DFT results

Calculations on H substituting for O (site 2 of 6) in MgZnO2 in Pm (1 in 16) with r2SCAN yield a substitution energy of 6.28 eV. With HSE06, we obtain for tin replacing germanium (SnGe) in Ge2OSc4 in I4/mmm (1 in every 10 substituted) a substitution energy of 0.34 eV. Calculations on manganese replacing magnesium (MnMg) in zinc-blende MgSe in F-43m (1 in every 27 substituted) with HSE06 yield a substitution energy of 0.73 eV. With HSE06, we obtain for thallium replacing lead (TlPb) (site 4 of 4) in Pb4S3Se3Sn2 in P1 (1 in every 8 substituted) (remark: doubtful: it includes the strain energy of another functional's geometry) a substitution energy of 0.50 eV. With SCAN, we obtain for cerium replacing titanium (CeTi) in rock-salt CTi in Fm-3m (1 in every 16 substituted) (remark: doubtful: it includes the strain energy of another functional's geometry) a substitution energy of 4.30 eV. Calculations on lithium replacing calcium (LiCa) in Ca2RuZn3 in R-3m (1 in every 8 substituted) with SevenNet-0 (machine-learned potential) yield a substitution energy of 0.11 eV. Calculations on silver replacing magnesium (AgMg) (site 4 of 7) in Mg14SnY in Amm2 (1 in every 42 substituted) with MACE-MPA-0 (machine-learned potential) yield a substitution energy of -0.34 eV. With LDA, we obtain for nitrogen replacing carbon (NC) (site 5 of 6) in C6Mo3Si2Ti in P3m1 (1 in every 24 substituted) (remark: doubtful: it includes the strain energy of another functional's geometry) a substitution energy of -2.15 eV. With LDA, we obtain for Se substituting for Te (next to 6 Te) in PbTe3 in P4/nmm (1 in 24) (remark: doubtful: it includes the strain energy of another functional's geometry) a substitution energy of 0.18 eV. Calculations on chlorine replacing selenium (ClSe) (site 1 of 2) in BaLi2SSe3Si in Cm (1 in every 12 substituted) with MACE-MPA-0 (machine-learned potential) yield a substitution energy of -0.11 eV. With PBEsol, we obtain for S substituting for O in Pb2OClI in C2/m (1 in 6) a substitution energy of 1.68 eV. With optB88-vdW, we obtain for germanium replacing copper (GeCu) in chalcopyrite CuInTe2 (1 in every 8 substituted) (remark: doubtful: it includes the strain energy of another functional's geometry) a substitution energy of 1.21 eV. With optPBE-vdW, we obtain for titanium replacing zirconium (TiZr) (6-fold site) in FeSb5Zr10 in C2 (1 in every 20 substituted) (remark: doubtful: it includes the strain energy of another functional's geometry) a substitution energy of 0.03 eV. Calculations on zirconium replacing hafnium (ZrHf) (site 2 of 2) in ordered HfAs0.5P0.5 in R3m (1 in every 26 substituted) with optB86b-vdW (remark: doubtful: it includes the strain energy of another functional's geometry) yield a substitution energy of -0.33 eV. Calculations on tellurium replacing sulfur (TeS) in S2Sn in Fd-3m (1 in every 32 substituted) with r2SCAN+D3(BJ)-ATM+SOC yield a substitution energy of 0.97 eV. With HSE06, we obtain for Br substituting for O (next to 2 Ga and 1 Ta) in wolframite-type GaTaO4 in P2/c (1 in 16) (remark: doubtful: it includes the strain energy of another functional's geometry) a substitution energy of 6.67 eV.